Computed values

HfO2 (Pca21), In on Hf's site, net spin 0 μB at charge -1 and 1 μB at charge -2
functional: HISS
remark: one charge is never the lowest (negative U); such values missed their lab check
vertical photoionisation energy for electron release from charge state -2: 1.51 eV
vertical emission energy for radiative hole capture at charge state -2: 5.46 eV